According to r²SCAN, AuScGeS3 (Cmcm) has an energy above the hull (EAH) of 96 meV/atom, an energy of cohesion of 4.34 eV atom⁻¹, a crystal density of 5.45 g/cc and a formation energy with SOC of -0.965 eV atom⁻¹.